## trigonal NpHgPbBr₆ in P3̄1c
r2SCAN+rVV10 results
V_zz(Pb): 1.54 ×10²¹ V/m²
Pb-site field-gradient asymmetry parameter: 0.00
V_zz(Hg): 0.00 ×10²¹ V/m²
V_zz(Br): -11.4 ×10²¹ V/m²
Br-site field-gradient asymmetry parameter: 0.46
modulus of the bromine nuclear quadrupole coupling e²Qq/h: 85.3 MHz

## monoclinic HgBaRbBr₅ in C2/c
r2SCAN+rVV10 results
V_zz(Rb): 3.54 ×10²¹ V/m²
Rb-site field-gradient asymmetry parameter: 0.58
modulus of the rubidium nuclear quadrupole coupling e²Qq/h: 11.4 MHz
highest Rb NQR frequency: 6.03 MHz
V_zz(Ba): -10.3 ×10²¹ V/m²
Ba-site field-gradient asymmetry parameter: 0.08

## LaPd3Ga9 in C2/m
r²SCAN results
V_zz(La): -4.55 ×10²¹ V/m²
La-site field-gradient asymmetry parameter: 0.42
modulus of the lanthanum nuclear quadrupole coupling e²Qq/h: 22.6 MHz
highest La NQR frequency: 4.77 MHz

## LaMn2B6 in Immm
r²SCAN results
V_zz(La): 18.7 ×10²¹ V/m²
La-site field-gradient asymmetry parameter: 0.39
modulus of the lanthanum nuclear quadrupole coupling e²Qq/h: 92.9 MHz
highest La NQR frequency: 19.6 MHz
V_zz(Mn): -2.25 ×10²¹ V/m²
Mn-site field-gradient asymmetry parameter: 0.71

## cubic RhSrF₆ in Fm3̄m
r²SCAN results
V_zz(F): 18.4 ×10²¹ V/m²
F-site field-gradient asymmetry parameter: 0.00

## Ba2ZnAlF9 in Pnma
r²SCAN results
V_zz(Zn): 1.14 ×10²¹ V/m²
Zn-site field-gradient asymmetry parameter: 0.00
modulus of the zinc nuclear quadrupole coupling e²Qq/h: 3.35 MHz
highest Zn NQR frequency: 1.01 MHz
V_zz(Al): 0.31 ×10²¹ V/m²
Al-site field-gradient asymmetry parameter: 0.67

## Y2Pt4AuSi3 in P-4m2
r²SCAN results
V_zz(Y): 5.58 ×10²¹ V/m²
Y-site field-gradient asymmetry parameter: 0.23

## trigonal Ga₄In₂O₉ in P3̄c1
r²SCAN results
V_zz(In): 6.99 ×10²¹ V/m²
In-site field-gradient asymmetry parameter: 0.00
modulus of the indium nuclear quadrupole coupling e²Qq/h: 131 MHz
highest In NQR frequency: 21.8 MHz

## orthorhombic Y₇Ge₃N₂ in Cmmm
r²SCAN results
V_zz(N): -1.80 ×10²¹ V/m²
N-site field-gradient asymmetry parameter: 0.79
modulus of the nitrogen nuclear quadrupole coupling e²Qq/h: 0.889 MHz
highest N NQR frequency: 0.842 MHz

## hexagonal GaZn₆Ag₆ in P6/mmm
r²SCAN results
V_zz(Zn): -3.30 ×10²¹ V/m²
Zn-site field-gradient asymmetry parameter: 0.07
modulus of the zinc nuclear quadrupole coupling e²Qq/h: 9.74 MHz
highest Zn NQR frequency: 2.92 MHz
V_zz(Ga): 7.01 ×10²¹ V/m²
Ga-site field-gradient asymmetry parameter: 0.00

## orthorhombic Bi₂Sn₂Y₅ in Cmce
r2SCAN+rVV10 results
V_zz(Sn): 10.6 ×10²¹ V/m²
Sn-site field-gradient asymmetry parameter: 0.06
V_zz(Bi): -10.5 ×10²¹ V/m²
Bi-site field-gradient asymmetry parameter: 0.67
modulus of the bismuth nuclear quadrupole coupling e²Qq/h: 107 MHz
highest Bi NQR frequency: 17.1 MHz

## Tl4OF2 in I-42m
r2SCAN+rVV10 results
V_zz(Tl): -33.4 ×10²¹ V/m²
Tl-site field-gradient asymmetry parameter: 0.39
V_zz(O): -3.14 ×10²¹ V/m²
O-site field-gradient asymmetry parameter: 0.00
modulus of the oxygen nuclear quadrupole coupling e²Qq/h: 1.94 MHz
highest O NQR frequency: 0.583 MHz

## tetragonal Cu₂YKO₄ in P4/mmm
r2SCAN+U results
V_zz(Cu): -2.78 ×10²¹ V/m²
Cu-site field-gradient asymmetry parameter: 0.00
modulus of the copper nuclear quadrupole coupling e²Qq/h: 14.8 MHz
highest Cu NQR frequency: 7.39 MHz
V_zz(O): 11.3 ×10²¹ V/m²
O-site field-gradient asymmetry parameter: 0.37

## monoclinic AlInCu₂Se₂S₂ in C2
r²SCAN results
V_zz(In): 2.26 ×10²¹ V/m²
In-site field-gradient asymmetry parameter: 0.25
modulus of the indium nuclear quadrupole coupling e²Qq/h: 42.1 MHz
highest In NQR frequency: 6.98 MHz
V_zz(Al): -0.34 ×10²¹ V/m²
Al-site field-gradient asymmetry parameter: 0.02

## Cr2RhB2 in Immm
r²SCAN results
V_zz(Cr): -0.45 ×10²¹ V/m²
Cr-site field-gradient asymmetry parameter: 0.23
modulus of the chromium nuclear quadrupole coupling e²Qq/h: 1.62 MHz
highest Cr NQR frequency: 0.815 MHz
V_zz(Rh): 11.1 ×10²¹ V/m²
Rh-site field-gradient asymmetry parameter: 0.59

## rhombohedral Nb₂SnO₆ in R3m
r²SCAN results
V_zz(Nb): 7.35 ×10²¹ V/m²
Nb-site field-gradient asymmetry parameter: 0.34
modulus of the niobium nuclear quadrupole coupling e²Qq/h: 56.9 MHz
highest Nb NQR frequency: 9.39 MHz